Calculated properties

vdW-DF2 run on NaSrHgBi in F-43m finished: ΔEf = -0.6 eV/atom
GGA-PBEsol run on tetragonal Ga4YN5 in I4/m, tetragonal, fixed ScGa4N5 cell finished: theoretical band gap Eg = 1.2 eV